Simulation summary

formula & space group & system & functional & remark & result \\
\hline
gallium(III) arsenide & F-43m, no. 216 & in tension along [221], other stresses relaxed & r²SCAN & - & lowest phonon frequency at 15% tensile strain (small-supercell wavevectors, translational modes excluded, negative if imaginary) 1.99 THz \\
Pt(111)/w-Al$_{0.67}$Sc$_{0.33}$N(0001)/Pt(111) capacitor in short circuit & - & 8 cation planes thick, ordered alloy with zigzag chains of the rarer cation, fcc Pt strained to fit the film, abrupt single-domain model, with 1/3 N removed for each outermost cation at its top interface & spin-polarized r²SCAN+rVV10 on geometries relaxed without spin & not checked against measurements & ΔE (P$_{up}$ state minus P$_{down}$ state) 0.59 J/m^2 \\
vapor-phase ligand metathesis of WOCl$_{4}$ with AlH(CH$_{3}$)$_{2}$ giving WH(O)Cl$_{3}$ and Al(CH$_{3}$)$_{2}$Cl & - & - & ωB97M-V//ωB97X-D3(BJ) & not checked against measurements; one step's saddle wasn't found in DFT & enthalpy of the singlet transition state for step 2 of 2 relative to the separated reactants at 298 K -95.5 kJ mol⁻¹ \\
α-quartz germanium oxide & - & point defect C$_\text{O}$ & DD-RSH-CAM & this charge state isn't settled & d$_{NN}$(C–Ge) at q = -2 1.82 Å; displacement of C from the lattice site in charge state -2 0.32 Å \\
monoclinic ZrO2 & P21/c & F on O's site next to Ge on Zr's site, charge -1, on the O site with 3 Zr at 2.05 to 2.16 Å, atom: Ge with 4 O at 1.93 to 2.39 Å and 1 F at 2.38 Å, part of the defect & r²SCAN & - & QTAIM atomic charge of Ge in the ground state 1.45 e \\
H-terminated Si(100)-(2×1) (one H per dimer atom) & - & surface Si atom (bonded to 3 Si, and to Ir of the adsorbate; 0.2 Å above the adsorbate-free surface's top heavy atom) beside the adsorbed product of the step Si-H* + Ir(acac)3 → Si-Ir(acac)2* + Hacac, coverage 0.85 per nm² & r²SCAN ΔSCF on r²SCAN+rVV10 geometries & its lab check passed, but had no case like this; the product may have lower forms & Si 2p3/2 core-level binding energy (CLBE, from the surface's pre-adsorption vacuum level, aligned to one measured peak) 104.28 eV; ΔBE(Si 2p3/2) vs. the substrate peak 0.43 eV; Si 2p3/2 initial-state shift vs. the substrate line 0.37 eV; core-hole screening contribution to the Si 2p3/2 BE shift relative to the substrate signal 0.06 eV \\
adsorbate-free Ir(111) & - & C atom (in CH2; bonded to 2 H, and to 2 Ir of the surface) of the adsorbed product of the step Me* → CH2* + H* (earlier: Me is adsorbed alone), coverage 0.98 per nm² & r²SCAN ΔSCF on r²SCAN+rVV10 geometries & the product may have lower forms & C 1s XPS peak position on a Fermi-referenced binding-energy scale calibrated with one measured line 283.02 eV \\
gas-phase dissociative electron attachment e⁻ + SiH2(NEt2) → SiH2⁻ + NEt2 & - & - & PBE0-D3(BJ)//ωB97X-D3(BJ) & not checked against measurements & 0 K thermochemical limit for the reaction 1.78 eV \\
HfS$_{2}$ bilayer with antiparallel layers shifting laterally from AbC AcB to AbC BaC stacking order & - & at +2% biaxial strain, sites lettered from the bottom, anions in capitals & DFT-LDA & not checked against measurements & fixed lattice constant (a = (1 + ε)a$_{monolayer}$ at the applied strain ε) 3.636 Å; shift in the vacuum electrostatic potential step, Δ(V$_{above}$ − V$_{below}$) -81.7 mV; 2D switchable OOP polarization (half the absolute change in dipole moment per area) 0.362 pC/m; energy barrier for interlayer sliding 10.93 meV per unit cell; barrier height per unit area along the sliding path 0.955 meV/Å^2; maximum lateral force per unit area during interlayer sliding 231 MPa \\
clean tungsten (110) surface & - & bis(tert-butylimido)bis(dimethylamido)molybdenum adsorbed on a full inhibitor layer of butylphosphonic acid (bound by BuPO3H2 → PC4H10O3* + ½ H2; 5.4 per nm²), 1.48 nm² cell, gas at 10 Pa & transition-state theory on rev-vdW-DF2//r²SCAN+rVV10 & not checked against measurements; the reference layer relaxed to a lower form; with estimated vibrations & log10(equilibrium coverage) of the molecularly adsorbed species at 250 °C, as a fraction of sites and with reactions neglected -10.7 \\
the gas-phase dissociation Ir(OAc)⁻ (rearranged) → Ir⁻ + OAc & - & - & ωB97M-V//ωB97X-D3(BJ) & not checked against measurements; a ground state's spin is unsure & dissociation energy at 0 K 3.62 eV \\
Ti–O bond cleavage in Ti(OH)$_{3}$-OTi(OH)$_{3}$ (a cluster model of TiO$_{2}$) by HF in aqueous solution & - & 3 further explicit waters, etchant at 1 mol/L, a path on which the metal first binds the new group & ωB97M-V/SMD//B3LYP-D4 & this method missed its lab check; includes the metal's uptake of water; the metal may hold too few waters; forms with a further bridge, which can be much lower, were left out & electronic energy ΔE of the prereaction complex referenced to the free reactants -54.6 kJ mol⁻¹; electronic energy of the first transition state (Ti–F bond formation with hydrogen transfer) with respect to the isolated reactants -48.9 kJ mol⁻¹; electronic energy of INT1 (scissile bond intact, new group other than water bound to the metal) relative to the isolated reactants -105.3 kJ mol⁻¹; relative electronic energy of TS2 (3 H transfers, separated reactants as zero) -56.6 kJ mol⁻¹; electronic energy of the second intermediate (bond intact, new non-water ligand on the metal) relative to separated reactants -83.4 kJ mol⁻¹; electronic energy of the third saddle point (Ti-O breaking) relative to the separated-reactant limit -62.5 kJ mol⁻¹ \\